Computed values

When rhombohedral Sc₄YAl₂N₇ (#160) (at 12 gigapascals) is calculated with GGA-PBE, the volume change is -5.246 %.
We ran LDA on ScSb3SeTe5 (Cm) and found that its volume per atom is 29 Å3/atom.
We ran GGA-PBE on monoclinic ordered Mg₀.₅Cd₀.₂₅Zn₀.₂₅O (#6) ((001) biaxial strain, ε = -1.6%) and found that its largest Zn–ligand distance in the first coordination shell is 2.041 Å and its strain perpendicular to the (001) plane is 1.664 %.
When tetragonal SrCo₂As₂ (#139) is calculated with GGA-PBEsol, the total magnetic moment per atom is 0.2 Bohr magnetons per atom.
We ran PBEsol+D3 on tetragonal K₂Mg₂SbBi (#99) and found that its me* is 0.10 mₑ.
We ran GGA-PBE on K2TaNbO6 (P4mm) (-1.5% uniaxial strain along [100]) (remark: doubtful) and found that its me* is 0.42 mₑ.
We ran GGA-PBE on rhombohedral CaGa₂As₂ (#166) (uniaxial strain ∥ [112̄0]: +2%) and found that its E(ε) − E(0) is 2.477 meV per atom and its uniaxial stress σ (positive in tension) is 1.735 GPa.
We ran r²SCAN on CsCl-type LiAg (Pm-3m) and found that its density of states N(E) averaged over approximately EF ± 0.2 eV is 0.281 states/eV per atom, its isotropic shear modulus μ (Hill approximation) is 12.73 GPa, its polycrystalline Young's modulus (Hill) is 34.94 GPa, its C11 is 48.45 GPa, its C12 is 44.10 GPa and its C44 is 32.75 GPa.
Measurements on unstrained AlSb (zincblende, F-43m) find a smallest direct gap of 2.3 eV (295 K, critical point E0, electroreflectance). We ran GGA-PBEsol on cubic aluminum antimonide (AlSb) (#216) (uniaxial strain ∥ [110]: -1.6%) and found that its theoretical minimum vertical band gap is 1.420 eV.
When monoclinic ordered Ge₁.₅Sn₁.₅N₄ (#6) is calculated with r²SCAN, the me* is 0.18 mₑ.
We ran PBE+D3(BJ) on trigonal ordered AlSe₀.₂₅S₀.₇₅ (#156) (at the lattice parameters of Ga₄SeS₃) and found that its lowest optical-branch frequency at the BZ center (negative for an imaginary mode) is 30.42 cm-1, its relative permittivity εr (electronic contribution, averaged over directions) is 6.213, its orientationally averaged refractive index in the long-wavelength limit is 2.493 and its ne − no is -0.287.
When tetragonal Ag₄HfSe₂S₂ (#113) is calculated with r²SCAN (remark: doubtful: it includes the strain energy of another functional's geometry), the ΔHf is -0.6 eV atom⁻¹.
When MgCoO2 (Cm) is calculated with GGA-PBE (remark: not the ground state), the crystal density is 3.968 g/cc, the average distance from each atom to its closest neighbor is 1.976 Å, the lattice parameter a is 10.37 Å, the b lattice parameter is 6.551 Å, the unit cell dimension c is 7.680 Å and the cell angle beta (conventional cell) is 132.3 °.
When TaZn2 (Cmmm) (+0.8% uniaxial strain along [001]) is calculated with GGA-PBEsol, the volume per atom is 15 Å3/atom.
When a 2D form of rhodium dioxide (RhO₂) (-1% in-plane biaxial strain) is calculated with GGA-PBE, the density of states N(E) averaged over approximately EF ± 0.2 eV is 0.992 states/eV per atom, the E(ε) − E(0) is 3.237 meV per atom and the mean in-plane stress (σxx + σyy)/2 (negative in compression) is -1.842 N/m.
As measured, NiAl (B2, Pm-3m) has a formation enthalpy of -120 kJ/mol, or -0.61 eV/atom. We ran PET-OMat-S (machine-learned potential) on orthorhombic nickel monoaluminide (NiAl) (#38) (input structure: Amm2 (No. 38)) and found that its ΔHf is -0.5 eV atom⁻¹.
We ran PET-OMAD-S (machine-learned potential) on HfZr5C3N3 (Cm) (remark: without LO-TO splitting) and found that its top zone-centre optical mode is 638 cm-1.
We ran MACE-MPA-0 (machine-learned potential) on LaGa5Al2O12 (R3) and found that its C44 is 58.42 GPa, its ν_VRH is 0.324, its vL (polycrystal) is 6.942 km s⁻¹, its polycrystalline transverse sound velocity is 3.542 km s⁻¹ and its elastic Debye temperature θD is 540.9 K.
We ran GGA-PBE on NaCl-type gadolinium mononitride ((110)-plane biaxial strain: +1%, cell clamped out of plane) and found that its average distance from each atom to its closest neighbor is 2.505 Å, its minimum first-shell coordination distance d_min of Gd is 2.505 Å and its largest Gd–ligand distance in the first coordination shell is 2.517 Å.
We ran LDA on trigonal PbCdSeTe (#156) and found that its ΔHf is -0.3 eV atom⁻¹.
When cubic Ga₃Te (#225) is calculated with PW91, the ΔHf is 0.1 eV atom⁻¹.
When Co3Zn2O8 (P63mc) (+0.5% biaxial strain in the (0001) plane) is calculated with SevenNet-0+D3(BJ) (machine-learned potential), the volume per atom is 10 Å3/atom.
When rhombohedral La₃Ir₈Ag (#160) ((0001) biaxial strain, ε = +0.75%) is calculated with GGA-PBEsol, the lattice parameter a is 5.398 Å, the unit cell dimension c is 26.22 Å, the crystal density is 15.52 g/cc, the average distance from each atom to its closest neighbor is 2.775 Å, the minimum first-shell coordination distance d_min of La is 3.076 Å and the largest La–ligand distance in the first coordination shell is 3.695 Å.
In the lab, unstrained Cu2O (Pn-3m) shows a band gap of 2.17 eV (300 K, direct). When cubic copper(I) oxide (Cu₂O) (#224) (uniaxial strain ∥ [111]: +1.5%) is calculated with GW (G₀W₀@PBE), the theoretical minimum vertical band gap is 1.224 eV.
When rhombohedral La₃LuO₆ (#148) is calculated with GGA-PBE, the theoretical VBM–CBM gap is 3.9 eV.
We ran LDA+SOC on α-tin (#227) and found that its density of states N(E) averaged over approximately EF ± 0.2 eV is 0.082 states/eV per atom.
When orthorhombic Pd₅AuSn₂ (#38) is calculated with LDA, the density of states N(E) averaged over approximately EF ± 0.2 eV is 0.373 states/eV per atom.
When orthorhombic CsLaSeTe (#25) is calculated with PET-MAD-S 1.6 (machine-learned potential), the volume per atom is 53 Å3/atom.
When orthorhombic ordered PtGe₀.₅Si₀.₅ (#51) is calculated with optB88-vdW, the volume per atom is 16 Å3/atom.
We ran GGA-PBE on tetragonal ordered MgSn₀.₅Si₀.₅N₂ (#82) and found that its volume per atom is 13 Å3/atom.
We ran GGA-PBE on orthorhombic IrRh (#47) (uniaxial strain ∥ [001]: -1.5%) and found that its volume per atom is 14 Å3/atom.
We ran LDA on monoclinic ordered AlP₀.₂₅As₀.₅Sb₀.₂₅ (#6) (+2.4% axial strain along [001] at fixed cross-section) (remark: doubtful) and found that its orientationally averaged effective hole mass (harmonic average) is 0.369 mₑ.